Computed values

We ran r2SCAN with semicore states on an O atom (bonded to 3 Ga and 1 Zn at 1.89 to 2.15 Å) in non-crystalline In–Ga–Zn oxide with [In]:[Ga]:[Zn] = 1:2:1 (quenched structure 7, no defects) (remark: such values missed their lab check; a learned potential made the glass) and found that its quadrupole coupling C_Q of ¹⁷O is 3.23 MHz.
We ran r2SCAN with semicore states on an O atom (bonded to 1 In and 3 Zn at 1.95 to 2.48 Å) in non-crystalline In–Ga–Zn oxide with [In]:[Ga]:[Zn] = 1:1:4 (quenched structure 6, no defects) (remark: such values missed their lab check; a learned potential made the glass) and found that its quadrupole coupling C_Q of ¹⁷O is -1.77 MHz.
We ran LAK on r2SCAN geometries on an O atom (bonded to 1 In and 2 Ga; 2.84 Å from the defect) at an O vacancy holding one H (charge +1; as H on metal; the missing O was bonded to 1 In and 3 Ga; nearest metals Ga at 1.9 Å, Ga at 2.1 Å, Ga at 2.5 Å, In at 2.5 Å and Ga at 3.2 Å) in non-crystalline In–Ga–Zn oxide with [In]:[Ga]:[Zn] = 1:4:1 (remark: such values missed their lab check; a learned potential made the glass) and found that its quadrupole coupling C_Q of ¹⁷O is 5.15 MHz.
When an O atom (bonded to 2 In and 1 Ga; 2.76 Å from the defect) at interstitial H (charge +1; as a hydroxyl; nearest metals Ga at 2.2 Å, Ga at 2.5 Å, In at 2.7 Å, In at 2.8 Å and Ga at 2.8 Å) in amorphous In-Ga oxide (In:Ga = 2:1) is calculated with r²SCAN (remark: such values missed their lab check; a learned potential made the glass), the quadrupole coupling C_Q of ¹⁷O is 4.46 MHz and the field-gradient asymmetry η is 0.29.
We ran LAK on r2SCAN geometries on an O atom (bonded to 3 Ga; 4.00 Å from the defect) (the lower in coupling of 2 such) at interstitial H (charge -1; as a hydroxyl; nearest metals Ga at 2.4 Å, Ga at 2.6 Å, Ga at 3.0 Å, Ga at 3.4 Å and Ga at 3.4 Å) in amorphous Ga2O3 (remark: such values missed their lab check; a learned potential made the glass; metals trap two of the electrons; includes a lasting rearrangement of the glass) and found that its quadrupole coupling C_Q of ¹⁷O is 5.78 MHz.
When an O atom (bonded to 3 In and 1 Zn at 1.97 to 2.24 Å) in amorphous In-Ga-Zn oxide (In:Ga:Zn = 3:1:1) (defect-free, quenched sample 8) is calculated with LAK on r2SCAN geometries (remark: such values missed their lab check; a learned potential made the glass), the quadrupole coupling C_Q of ¹⁷O is -1.58 MHz.
When an O atom (bonded to 3 Ga; 2.64 Å from the defect) at an O vacancy holding two H (charge +2; as one H on metal and a hydroxyl; the missing O was bonded to 3 Ga; nearest metals Ga at 1.6 Å, Ga at 2.6 Å, Ga at 3.0 Å, Ga at 3.3 Å and Ga at 3.3 Å) in amorphous GaZnO_x (Ga/Zn = 5/1) is calculated with LAK on r2SCAN geometries (remark: such values missed their lab check; a learned potential made the glass; the sign means little, as η is near 1), the quadrupole coupling C_Q of ¹⁷O is 4.16 MHz.
When an O atom (bonded to 1 In and 2 Ga; 3.29 Å from the defect) at interstitial H (charge -1; as H on metal; nearest metals Ga at 1.7 Å, In at 2.1 Å, Ga at 2.5 Å, Ga at 3.1 Å and Ga at 3.4 Å) in amorphous In-Ga oxide (In:Ga = 1:2) is calculated with r²SCAN (remark: such values missed their lab check; a learned potential made the glass; usually not the lowest form at this charge), the quadrupole coupling C_Q of ¹⁷O is 2.94 MHz and the field-gradient asymmetry η is 0.11.
When an O atom (bonded to 4 In; to 3 In and 1 Zn without the defect; 3.39 Å from the defect) at an O vacancy with one H 2.5 Å away (charge -1; as H on metal; the missing O was bonded to 2 In and 2 Zn; the metals nearest to the vacant site are In at 1.6 Å, In at 1.9 Å, In at 2.5 Å, Zn at 2.5 Å and Zn at 2.8 Å) in amorphous In-Ga-Zn oxide (In:Ga:Zn = 5:1:6) is calculated with r²SCAN (remark: such values missed their lab check; a learned potential made the glass; it may ionize in a larger cell; metals trap two of the electrons, and in HSE06 such forms are almost never as stable as charge +1; includes a lasting rearrangement of the glass), the quadrupole coupling C_Q of ¹⁷O is -2.54 MHz and the field-gradient asymmetry η is 0.10.
When an O atom (bonded to 4 Zn; to 1 In and 3 Zn without the defect; 3.24 Å from the defect) at an O vacancy (charge +2; the missing O was bonded to 3 In and 1 Zn; nearest metals In at 2.0 Å, Zn at 2.3 Å, In at 2.4 Å, In at 2.7 Å and In at 3.5 Å) in amorphous In-Zn oxide (In:Zn = 1:3) is calculated with HSE06 on r2SCAN geometries (remark: such values missed their lab check; a learned potential made the glass; includes a lasting rearrangement of the glass), the quadrupole coupling C_Q of ¹⁷O is 4.52 MHz.
When an O atom (bonded to 4 In; to 3 In without the defect; 3.08 Å from the defect) at an O vacancy holding one H (charge +1; as H on metal; the missing O was bonded to 3 In; nearest metals In at 2.1 Å, In at 2.2 Å, In at 2.9 Å, In at 3.7 Å and In at 3.7 Å) in non-crystalline In–Ga–Zn oxide with [In]:[Ga]:[Zn] = 4:1:1 is calculated with LAK on r2SCAN geometries (remark: such values missed their lab check; a learned potential made the glass), the quadrupole coupling C_Q of ¹⁷O is -2.15 MHz.
When an O atom (bonded to 3 In and 1 Ga; 3.24 Å from the defect) at an O vacancy (charge 0; the missing O was bonded to 2 In and 2 Ga; nearest metals Ga at 1.3 Å, In at 1.9 Å, In at 2.2 Å, Ga at 2.6 Å and Ga at 3.6 Å) in amorphous InGaO_x (In/Ga = 1/1) is calculated with HSE06 on r2SCAN geometries (remark: such values missed their lab check; a learned potential made the glass), the quadrupole coupling C_Q of ¹⁷O is 1.86 MHz.
When an O atom (bonded to 4 In at 2.02 to 2.23 Å) in non-crystalline In–Ga–Zn oxide with [In]:[Ga]:[Zn] = 5:1:3 (quenched structure 5, no defects) is calculated with r2SCAN with semicore states (remark: such values missed their lab check; a learned potential made the glass), the quadrupole coupling C_Q of ¹⁷O is -2.27 MHz.
When an O atom (bonded to 4 Zn at 1.90 to 2.01 Å) in amorphous InZnO_x (In/Zn = 1/5) (quenched structure 6, no defects) is calculated with r2SCAN with semicore states (remark: such values missed their lab check; a learned potential made the glass), the quadrupole coupling C_Q of ¹⁷O is 0.96 MHz.
We ran r²SCAN on an O atom (bonded to 1 In and 2 Ga; 3.93 Å from the defect) at interstitial H (charge +1; as a hydroxyl; nearest metals Ga at 2.2 Å, Ga at 2.5 Å, In at 2.6 Å, Ga at 2.8 Å and Ga at 3.0 Å) in amorphous InGaO_x (In/Ga = 1/5) (remark: such values missed their lab check; a learned potential made the glass) and found that its quadrupole coupling C_Q of ¹⁷O is 5.35 MHz and its field-gradient asymmetry η is 0.35.
When an O atom (bonded to 3 In and 1 Zn; 3.24 Å from the defect) at an O vacancy holding one H (charge +1; as H on metal; the missing O was bonded to 4 In; nearest metals In at 2.1 Å, In at 2.2 Å, In at 2.4 Å, In at 2.8 Å and Zn at 3.7 Å) in amorphous InZnO_x (In/Zn = 2/1) is calculated with HSE06 on r2SCAN geometries (remark: such values missed their lab check; a learned potential made the glass; the structure isn't a minimum in HSE06), the quadrupole coupling C_Q of ¹⁷O is -2.26 MHz.
When an O atom (bonded to 3 In and 1 Zn; 2.90 Å from the defect) at interstitial H (charge +1; as a hydroxyl; nearest metals In at 2.5 Å, In at 2.6 Å, In at 2.6 Å, In at 2.7 Å and In at 3.2 Å) in non-crystalline In–Ga–Zn oxide with [In]:[Ga]:[Zn] = 10:1:1 is calculated with LAK on r2SCAN geometries (remark: such values missed their lab check; a learned potential made the glass), the quadrupole coupling C_Q of ¹⁷O is 2.32 MHz.
When an O atom (bonded to 1 In, 1 Ga and 1 Zn; 3.25 Å from the defect) at an O vacancy (charge +2; the missing O was bonded to 1 In, 1 Ga and 1 Zn; nearest metals In at 2.1 Å, Ga at 2.4 Å, Zn at 2.7 Å, Ga at 3.6 Å and Ga at 3.7 Å) in a-InGaZnO4 (cooling rate 3 K/ps) is calculated with r²SCAN (remark: such values missed their lab check; a learned potential made the glass; includes a lasting rearrangement of the glass), the quadrupole coupling C_Q of ¹⁷O is -5.07 MHz and the field-gradient asymmetry η is 0.84.
We ran LAK on r2SCAN geometries on an O atom (bonded to 3 Zn; 2.81 Å from the defect) at an O vacancy holding two H (charge +2; as one H on metal and a hydroxyl; the missing O was bonded to 1 Ga and 3 Zn; nearest metals Ga at 1.8 Å, Zn at 1.9 Å, Zn at 2.5 Å, Ga at 3.2 Å and Zn at 3.2 Å) in amorphous GaZnO_x (Ga/Zn = 1/5) (remark: such values missed their lab check; a learned potential made the glass) and found that its quadrupole coupling C_Q of ¹⁷O is 3.13 MHz.
When an O atom (bonded to 2 Ga and 1 Zn; to 1 Ga and 2 Zn without the defect; 3.42 Å from the defect) at interstitial H (charge +1; as a hydroxyl; nearest metals Ga at 2.3 Å, Ga at 2.6 Å, Ga at 2.7 Å, Ga at 3.1 Å and Ga at 3.3 Å) in amorphous GaZnO_x (Ga/Zn = 2/1) is calculated with HSE06 on r2SCAN geometries (remark: such values missed their lab check; a learned potential made the glass; includes a lasting rearrangement of the glass), the quadrupole coupling C_Q of ¹⁷O is 6.34 MHz.
We ran HSE06 on r2SCAN geometries on an O atom (bonded to 2 In and 2 Zn; 3.90 Å from the defect) at interstitial H (charge +1; as a hydroxyl; nearest metals Ga at 2.4 Å, Zn at 2.7 Å, In at 2.7 Å, Ga at 2.8 Å and In at 3.2 Å) in amorphous In-Ga-Zn oxide (In:Ga:Zn = 3:2:1) (remark: such values missed their lab check; a learned potential made the glass) and found that its quadrupole coupling C_Q of ¹⁷O is -1.62 MHz.
When an O atom (bonded to 1 In, 1 Ga and 1 Zn at 1.84 to 2.11 Å) in amorphous In-Ga-Zn oxide (In:Ga:Zn = 2:1:3) (defect-free, quenched sample 6) is calculated with r2SCAN with semicore states (remark: such values missed their lab check; a learned potential made the glass), the quadrupole coupling C_Q of ¹⁷O is -5.36 MHz.
When an O atom (bonded to 4 In; 3.80 Å from the defect) at interstitial H (charge +1; as a hydroxyl; nearest metals In at 2.4 Å, In at 2.6 Å, In at 2.6 Å, In at 2.8 Å and In at 2.9 Å) in amorphous In-Ga oxide (In:Ga = 3:1) is calculated with r²SCAN (remark: such values missed their lab check; a learned potential made the glass), the quadrupole coupling C_Q of ¹⁷O is 1.70 MHz and the field-gradient asymmetry η is 0.89.
When an O atom (bonded to 1 Ga and 3 Zn; 3.25 Å from the defect) at an O vacancy (charge +2; the missing O was bonded to 1 Ga and 3 Zn; nearest metals Ga at 1.8 Å, Zn at 2.2 Å, Zn at 2.3 Å, Zn at 2.3 Å and Zn at 3.1 Å) in amorphous GaZnO_x (Ga/Zn = 1/2) is calculated with HSE06 on r2SCAN geometries (remark: such values missed their lab check; a learned potential made the glass), the quadrupole coupling C_Q of ¹⁷O is 3.28 MHz.